First-principles data

We ran rev-vdW-DF2//r²SCAN+rVV10 on the etch step F2(g) → F (on a further Si and a further Si) + F (on a further Si), with the surface's Si-Si parted (the first reaction of F2 near the Si-O back bond of (*O)2(*SiF)SiF; O inserted in two of its back bonds) on (2×1)-reconstructed Si(100) surface with each dimer atom capped by a single F (1.18 nm² surface cell) (remark: r2SCAN+rVV10 missed its lab check on barriers; another bond may react more easily; the saddle may be that of another motion) and found that its activation barrier (from the adsorbed state) is 0.05 eV, its transition-state energy (relative to the separated reactants) is -0.09 eV, its reverse barrier is 5.58 eV and its overall barrier (largest rise from any state to a later one) is 0.05 eV.

We ran a collision-limit estimate on r²SCAN-D4//PBE0-D3(BJ) with Lindemann falloff on the gas-phase reaction SiH3N(CH3)2 → SiH2N(CH3)2 + H (remark: not checked against measurements) and found that its log10 of an upper bound on the rate constant in s⁻¹ (300 °C, in 100 Pa of N2) is -15.3.

When gaseous AlHF (name: fluorohydridoaluminium) is calculated with ωB97M-V without VV10//ωB97X-D3(BJ), the dipole moment is 1.74 D.

We ran HSE06 on r²SCAN geometries on an O atom (bonded to 2 Ga and 1 Zn at 1.82 to 1.99 Å) in amorphous InGaZnO$_4$ quenched at 3 K/ps (no defects, quench #5) (remark: such values missed their lab check; a learned potential made the glass) and found that its quadrupole coupling C_Q of ¹⁷O is 4.49 MHz.

We ran ωB97M-V//ωB97X-D3(BJ) on the formation of Pt(SiClF2)Cl(CO)2 from PtCl2(CO)2 and SiF2 via gas-phase insertion (remark: this method missed its lab check on activation energies; a lower saddle may exist) and found that its activation enthalpy at 298 K (from separated reactants, singlet path) is -4.3 kJ/mol.

When Ar trapped at a vacancy in Rh in Fm-3m (Ar next to 12 Rh, including the vacancy's formation, Ar taken from Ar gas) is calculated with PBEsol on rescaled r²SCAN geometries (remark: not checked against measurements), the solution energy (without zero-point energy) is 7.24 eV and the solution energy (with zero-point energy from r2SCAN) is 7.27 eV.

When thermal ALD of Mo on Mo(110) from Mo(C6H6)(CO)3, then H2O (doses: 10 Pa for 2 s then 100 Pa for 10 s, with 5 s purges) is calculated with a mean-field microkinetic model on optB88-vdW//rev-vdW-DF2 (worse than guessing on published processes) (remark: this model missed its lab check; the model has no sink for the precursor's carbon, so any that stays limits growth; saturation is unsure, as dense layers rebuild the surface; self-limited growth, with solid Mo2C favoured; the precursor alone deposits more if its residues can form a compound; growth that counts as self-limited may still rise with the dose), the net Mo growth per cycle (400 °C) is 24 atoms/nm².

When the Σ13 (31-40) twin boundary in WC-type MoP is calculated with PBEsol + Landauer transport (remark: the same calculation in r2SCAN missed its lab check on pure metals' clean boundaries), the specific resistance is 3.42 fΩ m², the mean electron reflection probability is 67.9 % and the Landauer conductance per area is 0.1987 ×10¹⁵ S/m².

When Sr(O$_2$CH)(g) dissociating to Sr(g) and O$_2$CH(g) is calculated with r²SCAN-D4//ωB97X-D3(BJ) (remark: not checked against measurements), the bond dissociation energy at 0 K is 4.79 eV.

When a polar o-phase (Pca21) Hf$_{0.5}$Zr$_{0.5}$O$_2$ (110) film with 8 layers of metal ions and vacuum on both sides (-3% in-plane biaxial strain, no adsorbates, polar axis along [001], Hf and Zr on alternating planes) is calculated with PBEsol on r²SCAN+rVV10 geometries (remark: not checked against measurements), the energy of the equally strained crystal that it was cut from relative to the bulk monoclinic (P21/c) phase without strain is 132.8 meV per cation.

When the reaction O-H* + HfCp(NMe2)3 → O-Hf(C5H5)(NMe2)2* + HNMe2 (HfCp(NMe2)3 = (cyclopentadienyl)tris(dimethylamido)hafnium) at a full inhibitor layer of methanethiol (bound by MeSH + OH* → CH3S* + H2O; 3.3 per nm²), less one molecule per cell, on OH-terminated amorphous HfO$_2$ (6.7 OH nm⁻²) (1.19 nm² slab cell, gas phase at 10 Pa) is calculated with transition-state theory on HSE06-D3(BJ)//r²SCAN+rVV10 (remark: not checked against measurements; a spectator ligand has slipped on or left its metal; one patch of a glass that a learned potential made; with estimated vibrations), the log10 of the reverse rate constant in s⁻¹ (250 °C) is 10.4.

We ran transition-state theory on HSE06-D3(BJ)//r²SCAN+rVV10 on the reaction [C2H3O2]* + Ru(tmm)(CO)3 → [C2H3O2]Ru(tmm)(CO)2* + CO (Ru(tmm)(CO)3 = tricarbonyl(trimethylenemethane)ruthenium) at a full inhibitor layer of acetic acid (bound by AcOH + OH* → C2H3O2* + H2O; 3.4 per nm²) on amorphous SiO2 with 4.1 OH per nm² (1.45 nm² cell, gas at 10 Pa) (remark: not checked against measurements; an unconfirmed saddle; one patch of a glass that a learned potential made; the slab has a lower form; with estimated vibrations) and found that its log10 of the net rate per site in s⁻¹, ignoring competing reactions (150 °C) is -16.8, its log10 of the net rate per site in s⁻¹, ignoring competing reactions (250 °C) is -14.0 and its log10 of the net rate per site in s⁻¹, ignoring competing reactions (350 °C) is -12.0.

We ran ωB97M-V//ωB97X-D3(BJ) on the dissociative (e,2e) reaction of gas-phase MnO leading to O⁺ and atomic Mn (remark: not checked against measurements) and found that its thermochemical threshold energy at 0 K is 17.29 eV.

We ran scalar-relativistic Hartree-Fock on an isolated neutral N–Ga atom pair (most stable electronic state found, E = 0 for the dissociated atoms) (remark: not checked against measurements) and found that its interaction energy (0.9 Å apart) is 53.28 eV, its interaction energy (1 Å apart) is 33.71 eV, its interaction energy (1.1 Å apart) is 21.05 eV, its interaction energy (1.2 Å apart) is 12.75 eV, its interaction energy (1.3 Å apart) is 7.610 eV and its interaction energy (1.4 Å apart) is 4.559 eV.

When RuClBr⁻(g) → RuCl(g) + Br⁻(g) is calculated with ωB97M-V//ωB97X-D3(BJ) (remark: not checked against measurements), the dissociation energy at 0 K is 2.76 eV.

We ran PBEsol ΔSCF on r²SCAN+rVV10 geometries on a surface Ru atom (bonded to 9 Ru, and to S of the adsorbate; level with the adsorbate-free surface's top heavy atom; one of 2 alike) beside intact adsorbed SF4 on pristine ruthenium (0001) substrate (surface coverage 0.99 nm⁻²) (remark: its lab check passed, but had no case like this; at best metastable, as a reacted form is lower) and found that its core-level Ru 3d5/2 binding energy (from the Fermi level, calibrated to one measured line) is 279.64 eV and its core-level Ru 3d5/2 binding-energy shift (relative to the substrate's own line) is -0.36 eV.

When a fluorine-on-oxygen substitution (FO) in ferroelectric TaLiO$_3$ in #161 is calculated with r²SCAN with HSE06 band edges + a polaron self-interaction correction (remark: this method missed its lab check on levels), the zero phonon line (hole capture at charge 0) is 4.92 eV, the relaxation energy (hole capture at charge 0) is 0.77 eV, the mean phonon energy (hole capture at charge 0) is 90 meV, the lower bound on the Huang Rhys factor (hole capture at charge 0) is 8.5, the classical barrier to nonradiative capture (hole capture at charge 0) is 5.58 eV and the emission width at 300 K (hole capture at charge 0) is 0.64 eV.

When O at the coincidence interface of Rh(111) with two sheets of graphene (area per solute 0.81 nm², commensurate at 13:16 surface cells, twist angle of 13.9°, in-plane strains of -1.6% and -1.6% in the graphene) is calculated with r²SCAN+rVV10 (remark: not checked against measurements; an idealized interface, with no sites tried inside the graphene; the host has moments that may be an artifact), the free-surface segregation energy from an interstitial site in bulk Rh (negative if bound) (solute on the Rh fracture surface) is -3.33 eV.

We ran PBE0-D3(BJ)//ωB97X-D3(BJ) on the vapor-phase conversion of SiHCl$_3$ and SiH$_2$I$_2$ into SiHCl$_2$I and SiH$_2$ClI by exchange of ligands (remark: not checked against measurements) and found that its activation enthalpy at 298 K (from separated reactants, singlet path) is 147.3 kJ/mol.

When the gas-phase reaction InEt2(hmds) + H2O → InEt2(OH) + SiMe3(NHSiMe3) (hmds: bis(trimethylsilyl)amido) is calculated with transition-state theory on r²SCAN-D4//PBE0-D3(BJ) (remark: not checked against measurements; the saddle lies below the separated products; the reactants first form a complex; the barrier from the reactants' complex may be much higher), the log10 of the rate per molecule in s⁻¹ under 100 Pa of the co-reactant (200 °C) is 5.2, the log10 of the rate per molecule in s⁻¹ under 100 Pa of the co-reactant (300 °C) is 4.7 and the log10 of the rate per molecule in s⁻¹ under 100 Pa of the co-reactant (400 °C) is 4.3.

We ran DFT-r2SCAN on a Zn atom (bonded to 4 O at 1.93 to 2.06 Å) in amorphous Ga-Zn oxide (Ga:Zn = 2:1) (defect-free, quenched sample 1) (remark: such values missed their lab check; a learned potential made the glass) and found that its quadrupole coupling C_Q of ⁶⁷Zn is 15.9 MHz and its field-gradient asymmetry η is 0.47.

When a single Cu adatom on Ir(111) with a quarter monolayer of C is calculated with DFT-PBEsol (remark: the same calculation in r2SCAN+rVV10 missed its lab check on metal adatoms; the added element's arrangement is assumed), the adsorption energy from the free atom (negative if bound) is -4.157 eV.

We ran DFT-PBEsol on O-deficient orthorhombic Pca2_1 Hf$_{0.25}$Zr$_{0.75}$O$_2$ with uncompensated vacancies on 4.69% of the O sites (fully relaxed, single Zr$_{24}$Hf$_8$O$_{61}$ SQS) (remark: not checked against measurements) and found that its mean static permittivity (at fixed strain) is 25.2, its mean optical permittivity is 6.24, its static permittivity along the long axis a (at fixed strain) is 22.6, its static permittivity along b (at fixed strain) is 27.3 and its static permittivity along the polar axis c (at fixed strain) is 25.6.

We ran LAK + Landauer transport on the asymmetric 52.2° grain boundary (3 -4 0)/(2 -11 10) (Σ75) in CsCl-type RhAl (remark: the same calculation in r2SCAN missed its lab check on pure metals' clean boundaries) and found that its specific resistance is 5.91 fΩ m², its mean electron reflection probability (incident from the (3 -4 0) grain) is 70.6 %, its mean electron reflection probability (incident from the (2 -11 10) grain) is 70.4 % and its Landauer conductance per area is 0.1194 ×10¹⁵ S/m².

When the gas-phase dissociative electron attachment e⁻ + SbH3 → SbH2⁻ + H is calculated with r²SCAN-D4//ωB97X-D3(BJ) (remark: not checked against measurements), the thermochemical threshold energy at 0 K is 1.45 eV.

We ran r²SCAN+rVV10 on CO adsorbate on the clean (110) surface of tungsten (adsorbed as the whole molecule, 0.88 per square nanometre) and found that its net Bader charge on the adsorbate is -1.13 e and its work function change on adsorption is 0.12 eV.

We ran r²SCAN ΔSCF on r²SCAN+rVV10 geometries on a surface Al atom (bonded to 5 O, and to S of the adsorbate; 2.0 Å below the adsorbate-free surface's top heavy atom) beside intact adsorbed MeSH on amorphous Al$_2$O$_3$ with a surface OH density of 7.2 nm⁻² (surface coverage 0.90 nm⁻²) (remark: its lab check passed, but had no case like this; one small patch, and a learned potential made the glass; the surface is metastable, as it has a lower form; its calibration, in a metal, may not carry over) and found that its core-level Al 2p3/2 binding energy (from the vacuum level of the adsorbate-free surface, calibrated to one measured line) is 79.82 eV.

We ran rev-vdW-DF2//r²SCAN+rVV10 on HCOOH on the fully Si–OH terminated 4H-SiC(0001) surface (adsorbed as the whole molecule, 1.02 per square nanometre) (remark: not checked against measurements; an idealized termination) and found that its adsorption energy (negative if bound) is -0.56 eV.

We ran DFT (LDA) on Hf$_{0.5}$Zr$_{0.5}$O$_2$ in space group Pca2₁ (No. 29) (epitaxially strained to the (111) plane of the polar phase at +1% biaxial strain, in its own lowest-energy orientation, single Hf$_{16}$Zr$_{16}$O$_{64}$ SQS) (remark: not checked against measurements) and found that its energy relative to the polar Pca21 film is 0.0 meV per formula unit.

We ran optB88-vdW//rev-vdW-DF2 on the reaction SiCl$_3$F(a) → SiCl$_2$F(a) + Cl(a) on IrSi(011), Si termination, b < a < c axis convention (remark: not checked against measurements) and found that its reaction energy (each species adsorbed separately) is -1.51 eV.

We ran optB88-vdW//rev-vdW-DF2 on the reaction W((CH3)3CN)2(N(CH3)2)* → W((CH3)3CN)2* + N(CH3)2* on Si-terminated tetragonal WSi2(112) (remark: the same calculation in rev-vdW-DF2 missed its lab check; the barrier may be too low, as DFT didn't follow the whole path) and found that its activation barrier from the adsorbed reactant is 0.31 eV.

When a C atom (bonded to 3 H and Al, and to Co of the surface) of intact adsorbed AlMe3 on clean Si-Co-Si trilayer-terminated CoSi$_2$(111) (surface coverage 0.91 nm⁻²) is calculated with PBEsol ΔSCF on r²SCAN+rVV10 geometries (remark: its lab check passed, but had no case like this; at best metastable, as a reacted form is lower), the core-level C 1s binding energy (from the Fermi level, calibrated to one measured line) is 283.90 eV.